Calculations on the breaking of the Al-N bond in a cluster model of AlN, AlCl2(H2O)-NH2, on reaction with HF in the aqueous phase (1 M etchant, 3 more waters treated explicitly, bond from the metal to the incoming group forms first) with ωB97M-V/C-PCM//B3LYP-D4 (remark: this method missed its lab check; the metal has fewer neighbors than in many solids, so may react far more easily than its film; the metal may hold too few waters; ωB97M-V's barriers on metals are below measured ones) yield an activation free energy at 25 °C (largest rise from the reactants or any earlier minimum) of 61.4 kJ mol⁻¹ and a log10 of the pseudo-first-order Eyring rate constant per bond in s⁻¹ at 25 °C and 1 mol/L etchant of 2.0.
Calculations on the aqueous cleavage of the Ge-Si bond of Ge(OH)-Si at a corner of a ten-atom cage cut from silicon and capped with H, as on a (111) face, with Si elsewhere (a cluster model of SiGe) by OH⁻ (3 further explicit waters, etchant at 1 mol/L, an alternative to the lowest path found, associative path) with PBE0-D3(BJ)/SMD//B3LYP-D4 (remark: this method missed its lab check; ωB97M-V's barriers for Ge and SiGe are far above those from measured etch rates) yield an activation free energy at 25 °C (largest rise from the reactants or any earlier minimum) of 100.8 kJ mol⁻¹.